First-principles data

GGA-PBEsol gives Pd$_{3}$Ti$_{2}$ (010) (Cmcm) (7.0 Å film) an electronic density of states near the Fermi level (within about 0.4 eV) of 1.013 states/eV per atom.

r²SCAN gives Fe substituting for Pd (site 3 of 3) in Y3Pd2Cu (P-3m1) (1 in 12) an electronic density of states near the Fermi level (within about 0.4 eV) of 0.642 states/eV per atom, a spin polarisation near the Fermi level of -2.60 %, a total magnetic moment per cell of 1.996 μ_B and a largest atomic spin magnetic moment of 2.751 μ_B.

LDA gives Sn$_{2}$GaPtBa (I4mm) a formation energy of -0.74 eV atom⁻¹.

GGA-PBEsol predicts that Bi$_{3}$CuO$_{6}$ (P2/m) (remark: doubtful) has an orientationally averaged electronic relative permittivity ε$_{r}$,∞ of 10.36 and a mean long-wavelength refractive index of 3.218.

PBEsol+DMFT predicts that VZrSb (I4/mmm) has a largest lasting magnetic moment of any d shell in the paramagnetic regime of 0.289 μ_B, a largest instantaneous d-electron local moment of 1.886 μ_B and a quasiparticle mass enhancement factor m*/m$_{b}$ of 1.227.

r²SCAN predicts that VNbTi (110) (P4/nmm) (8.9 Å film) has a mean nearest-neighbour distance of 2.552 Å, a z$_{max}$ − z$_{min}$ of the slab's atomic positions of 6.802 Å and a smallest interatomic separation of 2.331 Å.

BEEF-vdW predicts that the (110) surface of NbCu2 (I4/mmm) (9.6 Å film) (remark: doubtful: it includes the strain energy of another functional's geometry) has a surface energy of 1.85 J/m^2.

r²SCAN+SOC gives Ag$_{4}$Au$_{3}$Mg$_{2}$ (001) (C2/m) (8.1 Å film) a surface energy of 1.18 J/m^2.